DFT results

Crystal & Symmetry & Functional & Shear modulus (Hill average) [GPa] & Young's modulus (Hill average) [GPa] & Elastic constant C11 [GPa] & Elastic constant C12 [GPa] & Elastic constant C13 [GPa] & Elastic constant C33 [GPa] \\
\hline
TiPt2Ag & I4/mmm & PET-OMat-S (machine-learned potential) & 81.08 & 213.7 & 256.4 & 169.1 & 154.5 & 292.4 \\
Hf₂MgSn & P4/mmm & PET-MAD-S 1.6 (machine-learned potential) & 52.65 & 132.4 & 138.9 & 79.81 & 60.42 & 139.3 \\